{"compound": "GaAs", "system": "Ti atom occupying a Ga lattice site, charge 0, spin 1/2, about D2d symmetry, nucleus: As with 3 Ga at 2.45 to 2.46 Å and 1 Ti at 2.51 Å, 2.51 Å from the atom with the most spin, mean of 4 alike", "method": "PBEsol on HSE06 geometries", "remark": "a mean over unlike nuclei or directions; another electronic state than HSE06's; the isotropic part lacks core polarization; in a test radical the isotropic part was over 25% off the all-electron value", "⁷⁵As isotropic hyperfine coupling constant a_iso [MHz]": -41.2, "⁷⁵As dipolar hyperfine coupling A_dip (A∥ = A_iso + 2A_dip) [MHz]": -4.17}